Calculated properties

MgAg2SnSe4 (I-42m), -0.75% biaxial strain in the (110) plane by vdW-DF2 → strain-induced change in total energy 0.661 meV atom⁻¹, mean in-plane stress (negative in compression) -0.454 GPa
HfMnIr (Imma) by MVS → net spin moment 0.0 μ_B/atom